Task: estimate the GGA-PBE result for KO4Cl (F-43m) (at 4.5 GPa).
Answer: unit-cell parameter a 7.202 Å, volumetric mass density 2.463 g cm⁻³ and mean distance to the closest neighbouring atom 1.719 Å
Experimentally, KO4Cl (cubic KO4Cl type, F-43m) at ambient pressure has a = 7.47 Å (form stable above 295 C). Experimentally, KO4Cl (cubic, F-43m) at ambient pressure has a density of 2.177 g/cm³ (613 K, X-ray density, X-ray powder diffraction).

Q: What does AM05 give for ordered PbSe$_{0.6}$Te$_{0.4}$ (C2/m) (+0.5% biaxial strain in the (001) plane)?
A: The calculated electronic band gap is 0.51 eV.

Task: estimate the GFN1-xTB (tight binding) result for Al5SbAs4 (R3m).
Answer: volume 22.4 A^3/atom

Q: What does HSE06@PBE give for InGaSe2 (P-6m2)?
A: The calculated minimum vertical band gap is 1.065 eV.